Computed values

With r2SCAN, we obtain for ZrHf2MgN (P4/mmm, No. 123) an absorption cross section per unit volume of a small sphere in water from 400 to 700 nm of 14 μm²/μm³ and an absorption cross section per unit volume of a small sphere in water from 700 to 1350 nm of 5.7 μm²/μm³.
With r2SCAN, we obtain for Hf2TiNbN (P4/mmm) an absorption cross section per unit volume of a small sphere in water from 400 to 700 nm of 15 μm²/μm³ and an absorption cross section per unit volume of a small sphere in water from 700 to 1350 nm of 5.0 μm²/μm³.
With r2SCAN, we obtain for Cu4Sr2GeAs3 (P-4m2, No. 115) an absorption cross section per unit volume of a small sphere in water from 400 to 700 nm of 18 μm²/μm³ and an absorption cross section per unit volume of a small sphere in water from 700 to 1350 nm of 8.8 μm²/μm³.
With r2SCAN, we obtain for Li2Pd5Sn (I4/mmm) an absorption cross section per unit volume of a small sphere in water from 400 to 700 nm of 19 μm²/μm³ and an absorption cross section per unit volume of a small sphere in water from 700 to 1350 nm of 5.7 μm²/μm³.
With r2SCAN, we obtain for Ta3Hf3N (Fd-3m, No. 227) an absorption cross section per unit volume of a small sphere in water from 400 to 700 nm of 13 μm²/μm³ and an absorption cross section per unit volume of a small sphere in water from 700 to 1350 nm of 5.1 μm²/μm³.
With r2SCAN, we obtain for Zn4Zr3Sc (P4/mmm, No. 123) an absorption cross section per unit volume of a small sphere in water from 400 to 700 nm of 13 μm²/μm³ and an absorption cross section per unit volume of a small sphere in water from 700 to 1350 nm of 4.7 μm²/μm³.
With r2SCAN, we obtain for RhCoY2 (P4/mmm, No. 123) an absorption cross section per unit volume of a small sphere in water from 400 to 700 nm of 16 μm²/μm³ and an absorption cross section per unit volume of a small sphere in water from 700 to 1350 nm of 6.4 μm²/μm³.
Calculations on Ga5AgCo4 (P4/mmm, No. 123) with r2SCAN yield an absorption cross section per unit volume of a small sphere in water from 400 to 700 nm of 17 μm²/μm³ and an absorption cross section per unit volume of a small sphere in water from 700 to 1350 nm of 6.5 μm²/μm³.
Calculations on SnRh2Y (P6_3/mmc, No. 194) with r2SCAN yield an absorption cross section per unit volume of a small sphere in water from 400 to 700 nm of 20 μm²/μm³ and an absorption cross section per unit volume of a small sphere in water from 700 to 1350 nm of 5.4 μm²/μm³.
With r2SCAN, we obtain for LaPt3Al2 (P6/mmm) an absorption cross section per unit volume of a small sphere in water from 400 to 700 nm of 25 μm²/μm³ and an absorption cross section per unit volume of a small sphere in water from 700 to 1350 nm of 5.8 μm²/μm³.
With r2SCAN, we obtain for Al2Pd8Se (P4/mmm, No. 123) an absorption cross section per unit volume of a small sphere in water from 400 to 700 nm of 16 μm²/μm³ and an absorption cross section per unit volume of a small sphere in water from 700 to 1350 nm of 2.9 μm²/μm³.
Calculations on VRuIrGa (F-43m) with r2SCAN yield an absorption cross section per unit volume of a small sphere in water from 400 to 700 nm of 6.6 μm²/μm³ and an absorption cross section per unit volume of a small sphere in water from 700 to 1350 nm of 1.9 μm²/μm³.